First-principles data

Crystal, Space group, Case, Functional, Remark, Result
low-density amorphous InGaZnO4 (5.53 g/cm³), -, hydroxyl's O at an O vacancy holding two H (charge +2), r²SCAN ΔSCF, a learned potential made the glass; some sites include a lasting rearrangement of the glass, 1-sigma scatter of the oxygen 1s core-electron binding energy shift (ΔCEBE) across 8 sites 0.39 eV
polar o-phase (Pca21) HfO2 (001) film with 6 layers of metal ions and vacuum on both sides, -, "polar axis c, 1×2 cell, with 2 × (OH⁻ added on the positive face and H⁺ added on the negative face), doped with 1 Ba for Hf and 1 O vacancy per 52 Å² cell, dopants in the outermost cation layer at the polarization's negative face", LDA on r²SCAN+rVV10 geometries, not checked against measurements; sensitive to the arrangement of H, doping-induced change in the vacuum level difference (positive polar surface minus negative polar surface) -0.57 eV
β-silicon nitride, -, "substitutional arsenic on the nitrogen site (AsN), on the N site with 3 Si neighbours at a mean 1.74 Å, net spin 1 μB at charge -3 and 0 μB at charge -4", DD-r²SCAN, it has rearranged away from the named sites; one charge is never the lowest (negative U); an unsure charge correction, (3−/4−) CTL above the VBM 5.62 eV; (3−/4−) CTL below the CBM 1.33 eV
"near-interfacial germanium vacancy in a SiO2/Si0.75Ge0.25 heterostructure ((001) orientation, Si0.75Ge0.25 strained to match Si)", -, "0.5 Å into the Si0.75Ge0.25 from interface 1, at a site bonded to 1 Ge + 3 Si, Fermi level at the VBM of Si0.75Ge0.25, against Ge", r²SCAN, one site in one model; includes a wider rearrangement of the stack; not checked against measurements, formation energy of the 0 charge state 0.55 eV
"aqueous conversion of [WO3F(OH)]²⁻ (distorted trigonal bipyramidal, singlet) to [WO2F(OH)3]²⁻ (octahedral, singlet)", -, balanced by liquid water, ωB97M-V/SMD//B3LYP-D4 with no outer waters, not checked against measurements, ΔG°(25 °C) 13.7 kJ/mol
dissociation of an isolated BFBr molecule into BBr and F⁻ upon capture of a free electron, -, -, r²SCAN-D4//ωB97X-D3(BJ), not checked against measurements, reaction threshold energy from thermochemistry at 0 K 2.56 eV
LaPdIn2, Cmcm, "r2SCAN structure, axes a < c < b", r²SCAN, -, Sharvin conductance per unit area through the (111) plane 0.424 ×10¹⁵ S/m²
reaction Ru(C2H5)Cp(CO)2* → RuCp(CO)2* + C2H5* on Ru(0001) precovered with 3.1 C2H5 per nm², -, 1.59 nm² cell, harmonic transition-state theory on rev-vdW-DF2, "this method missed its lab check on clean surfaces' barriers; the barrier may be too high, as the path starts above the reactants' lowest state; may be too fast, as any rise to the separated fragments isn't counted", "log10 of the rate constant of the forward reaction in s⁻¹ at 200 °C 4.8; log10 of the rate constant of the forward reaction in s⁻¹ at 300 °C 6.3; log10 of the rate constant of the forward reaction in s⁻¹ at 400 °C 7.3; log10 of the reactive sticking coefficient at 300 °C, neglecting site blocking by the layer 0.0"